Calculated properties

When tetragonal Cd$_{2}$ZnS$_{2}$Se [I-4m2] is calculated with DFT-PBEsol (remark: without LO-TO splitting), the top optical phonon is 294 cm⁻¹.